Formula	Symmetry	System	Functional	Remark	Substitution energy [eV]
orthorhombic AlAs2Ga3P2	Amm2	germanium replacing arsenic (Ge_As), 1 in 8	r²SCAN+rVV10+SOC	doubtful: it includes the strain energy of another functional's geometry	1.70
tetragonal Ir3RuSc4	I4/mmm	hafnium replacing scandium (Hf_Sc), 1 in 16	GGA-PBEsol	-	-0.28
orthorhombic GeHfO8Ti2	Pmm2	silicon replacing germanium (Si_Ge), 1 in 4	HSE	doubtful: it includes the strain energy of another functional's geometry	-2.68
orthorhombic Au3Y	Pmmn	copper replacing gold (Cu_Au) (site 1 of 2), 1 in 24	r²SCAN+SOC	doubtful: it includes the strain energy of another functional's geometry	0.74
triclinic As3Ga3InP	P1	beryllium replacing gallium (Be_Ga) (next to 3 As and 1 P), 1 in 12	r²SCAN+rVV10	-	0.77
cristobalite-type GeO2	P4_12_12	lead replacing germanium (Pb_Ge), 1 in 8	MACE-MPA-0 (machine-learned potential)	-	3.33
GeBi2Te4	R-3m	Hf substituting for Bi, 1 in 8	r²SCAN+rVV10	-	-1.08
monoclinic AlTi4	C2/c	tin replacing aluminum (Sn_Al), 1 in 6	r²SCAN	-	-0.23